LAK with a full core hole on r²SCAN geometries run on amorphous form of InGaZnO4, O atom (neighbours Zn at 1.94 Å (which has 4 O), In at 2.14 Å (5 O), In at 2.14 Å (5 O), In at 2.34 Å (7 O)), non-defective cell, melt-quench realization 7, spectrum broadened by 1 eV, photon energies calibrated using the experimental ZnO peak (remark: not checked against measurements; a learned potential made the glass) finished: cross section at the 1st of 3 maxima in the O K-edge NEXAFS spectrum = 0.88 Mb, cross section at the 2nd of 3 maxima in the O K-edge NEXAFS = 0.66 Mb, oxygen K-edge X-ray absorption cross section at peak 3 of 3 = 0.81 Mb
HSE06 run on silicon-I, O_i-N_Si associate, charge 0, spin 1/2, about C1 symmetry, nucleus: O with 2 Si at 1.62 to 1.64 Å, part of the defect, 3.65 Å from the atom with the most spin finished: ¹⁷O HFC principal value A_ii (lowest in magnitude) = -1.22 MHz, ¹⁷O HFC principal value A_ii (second largest in magnitude) = -1.39 MHz, ¹⁷O principal hyperfine coupling constant (largest in magnitude) = -3.51 MHz, core-polarization contribution to the ¹⁷O isotropic hyperfine coupling constant = 0.46 MHz
ωB97M-V//r²SCAN+rVV10 run on fluorinated α-Al2O3(0001), with 15.3 F per nm², ligand transfer F* + HCl → Cl* + HF, which hands Cl to a top Al atom (originally bonded to 3 O and 3 F), 1.37 nm² cell (remark: not checked against measurements) finished: initial-state adsorption energy E_ads (negative values indicate binding) = -0.14 eV, overall reaction energy, separated reactants to separated products = 1.07 eV, energy of reaction from the isolated reactants to the adsorbed products, without desorption = 0.94 eV, ΔE_des of the gaseous product = 0.12 eV
PBEsol run on α-cristobalite SiO2(101) surface with 4.9 single silanol groups per nm², band of the O-H stretch of weakly hydrogen-bonded OH bonded to Hf and Si (one mode per cell) at the reacting site after the step Hf-O-H* + ZrCl4 → Hf-O-ZrCl3* + HCl (earlier: HfCl4 binds at O-H and loses Cl as HCl, then H2O replaces the grafted group's Cl with OH, releasing HCl (three times)), cell area 1.6 nm² (remark: not checked against measurements; the product may have lower forms; rough, from few k-points) finished: infrared intensity per cell, sum of the two in-plane polarizations = 380 km/mol
HSE06 on r²SCAN+rVV10 geometries run on slab model of the orthorhombic Pca21 Hf0.5Zr0.5O2 (001) surface (free-standing, 6 cation layers), polar axis c, Hf and Zr in alternate planes, with 1 × (O replaced by N on the positive face and H⁺ added on the negative face) per 26 Å² cell (remark: not checked against measurements; sensitive to the arrangement of H; the k-mesh can miss a band edge) finished: χ (bulk CBM, P⁺ surface) = 3.23 eV, electron affinity E_vac − E_C (bulk E_C, surface with negative bound polarization charge) = 1.58 eV
PBEsol ΔSCF on r²SCAN+rVV10 geometries run on hydroxylated monoclinic HfO2(-111) surface (2.3 terminal OH/nm², 2.3 bridging OH/nm²), O atom (in C5H6HfO; bonded to H and Hf, and to Hf of the surface) of the adsorbed product of the step (O)2Hf(C5H5)(NMe2)* + H2O → (O)2Hf(C5H5)(OH)* + HNMe2 (earlier: HfCp(NMe2)3 binds at O-H and loses NMe2 as HNMe2, then the grafted group loses NMe2 as HNMe2 to another O-H), adsorbed at a surface density of 0.76 × 10¹⁴ per cm² (remark: its lab check passed, but had no case like this; the product may have lower forms) finished: oxygen 1s ionisation energy referred to the adsorbate-free surface's vacuum level after calibration against a single measured line = 536.56 eV, O 1s CLS relative to the substrate component = 1.22 eV
HISS run on near-interfacial V_O defect with one N atom added, a-Al2O3 on a-InGaZnO4, at a depth of 2.4 Å in amorphous InGaZnO4 from interface 1 (remark: one site in one model; a nearby site is lower; a lower state of another sort isn't counted; a lower structure may be missing; includes a wider rearrangement of the stack; its depth differs with its charge; not checked against measurements) finished: binding energy E_b referenced to an isolated N atom, positive for a bound state, for the Fermi level at the valence band maximum of amorphous InGaZnO4 = 4.84 eV, energy gain on capture of a free N atom (positive if bound), Fermi level at the centre of the a-InGaZnO4 gap = 3.06 eV
transition-state theory on optB88-vdW//r²SCAN+rVV10 run on amorphous Si3N4 with 4.3 NH2 and 4.3 NH per nm², (cyclopentadienyl)tris(dimethylamido)hafnium adsorbed on a full inhibitor layer of butyltrihydroxysilane (bound by Si(nBu)(OH)3 + NH2* → SiC4H11O3* + NH3; 3.4 per nm²), less one molecule per cell,, 1.16 nm² cell (remark: not checked against measurements; one patch of a glass that a learned potential made; the reference layer relaxed to a lower form; the slab has a lower form; with estimated vibrations) finished: Arrhenius parameter E_a of molecular desorption at 250 °C = 1.44 eV, lg(k_des/s⁻¹), molecular desorption, T = 150 °C = 1.9, lg(k_des/s⁻¹), molecular desorption, T = 250 °C = 5.2, lg(k_des/s⁻¹), molecular desorption, T = 350 °C = 7.5
r²SCAN run on Σ79 (10 7 3)[-111] symmetric tilt grain boundary in bcc Mo finished: shortest molybdenum-molybdenum distance = 2.42 Å
optB88-vdW//rev-vdW-DF2 run on reaction CoCp(CO)2(g) + 2 AlH(CH3)2(g) → CoAl(s) + AlCp(g) + 1/2 C2H4(g) + 2 CO(g) + 3 CH4(g) (remark: this method missed its lab check, putting depositions too far uphill) finished: reaction energy without zero-point or thermal corrections = -1.00 eV, free energy of reaction, ΔG_r, at 200 °C and a partial pressure of 1 bar for each gas = -2.57 eV, free energy of reaction, ΔG_r, at 300 °C and a partial pressure of 1 bar for each gas = -2.92 eV, free energy of reaction, ΔG_r, at 400 °C and a partial pressure of 1 bar for each gas = -3.24 eV
rev-vdW-DF2 run on Cl on Se's site beside a vacancy of Se across the layer in free-standing monolayer 2H-WSe2 finished: stable charge state at midgap Fermi level = 0.00 e
ωB97M-V//ωB97X-D3(BJ) run on gas-phase dissociation HfMe2⁻ → HfMe + CH3⁻ (remark: not checked against measurements) finished: energy change on dissociation at 0 K = 3.29 eV
r²SCAN-D4//ωB97X-D3(BJ) run on the gas-phase ion-pair formation e⁻ + La(SMe)3 → La(SMe)2⁺ + SMe⁻ + e⁻ (remark: not checked against measurements) finished: E_th (thermochemical, 0 K) = 7.26 eV
B2GP-PLYP-D3(BJ)//ωB97X-D3(BJ) run on dissociative attachment process e + CBr2I2 → I⁻ + CBr2I in the gas phase (remark: not checked against measurements) finished: E_th (thermochemical, 0 K) = -1.23 eV
r²SCAN+rVV10 run on CHF3 adsorption complex on clean Ru(0001), molecularly adsorbed at 0.99 per nm² (remark: this method missed its lab check) finished: E_ads (negative for stable adsorption) = -0.28 eV
r²SCAN+rVV10 run on ZnF2(110), reaction Zn(CH3)* + F* → Zn vacancy + ZnF(CH3)(g) at a top Zn atom (originally bonded to 5 F), 1.65 nm² surface cell (remark: not checked against measurements) finished: desorption energy (E_des) of the etch product = 2.45 eV